Simulation summary

CaSn (space group Cmcm, no. 63) by DFT-PBE → ΔH_f -0.7 eV per atom [experiment: formation enthalpy -38 kcal/mol, or -0.824 eV/atom (298 K)]
ordered Sr0.5Ca0.5TiO3 (space group I-42m, no. 121), +1.5% shear strain between [100] and [001] by r²SCAN+D3(BJ) (remark: doubtful) → direction-averaged hole mass m_h (harmonic mean) 1.922 m₀
Ga7BN8 (space group Pm, no. 6) by GFN1-xTB (tight binding) → bulk modulus B_0 114 GPa
Sc2CuSiN4 (space group P-6m2, no. 187) by SevenNet-l3i5 (machine-learned potential) (remark: without LO-TO splitting) → highest-frequency Γ mode without LO–TO splitting 569 cm^-1
ordered Hg0.5Cd0.5Se (space group P3m1, no. 156), at 4 GPa by DFT-HSE06 → calculated smallest direct gap 0.339 eV
InAl2N3 (space group P3m1), -4.5% biaxial strain in the (0001) plane, other dimensions held by DFT-PBEsol (remark: without LO-TO splitting) → highest-frequency Γ mode without LO–TO splitting 863 cm^-1
HgMg2SeTe2 (space group Imm2) by HSE06@PBE → calculated smallest direct gap 1.774 eV
ordered W0.5Mo0.5Se2 (space group P-6m2, no. 187), -1.6% biaxial strain in the (0001) plane by vdW-DF → direction-averaged hole mass m_h (harmonic mean) 0.986 m₀
rhombohedral lanthanum aluminate (space group R-3c, no. 167) by DFT-PBEsol → ΔE relative to I4/mcm -0.19 meV atom⁻¹
VW (space group Cmmm, no. 65), -2% biaxial strain in the (001) plane by revPBE → calculated electronic band gap 0.0 eV
Nb2CN (space group P4/mmm) by DFT-PBE → lattice parameter a 3.144 Å, c 4.458 Å, density 7.981 g/cm^3, nearest-neighbor distance averaged over all atoms 2.223 Å
HfSi5C4Ge2 (space group Pmm2, no. 25), +1.6% biaxial strain in the (100) plane, other dimensions held by GFN1-xTB (tight binding) → near-Fermi-level density of states (DOS, window half-width ≈ 0.4 eV) 0.133 states/eV per atom